According to GGA-PBEsol, TaVO5 (P2/m) (+3% biaxial strain in the (001) plane) has a maximum first-shell bond length around oxygen of 1.952 Å and a (001) out-of-plane strain of -1.044 %.
At the r2SCAN meta-GGA level, SrCaTi<sub>2</sub>O<sub>6</sub> (#65) (+1% equibiaxial strain in (001)) shows a maximum first-shell bond length around oxygen of 1.978 Å and a (001) out-of-plane strain of -0.675 %.
At the GGA-PBEsol level, HfZr<sub>2</sub>TiO<sub>8</sub> (#21) shows a maximum first-shell bond length around oxygen of 2.166 Å.
According to GGA-PBEsol, TiPO4 (Cmcm) (-1% biaxial strain in the (010) plane) has a maximum first-shell bond length around oxygen of 1.579 Å and a (010) out-of-plane strain of 0.899 %.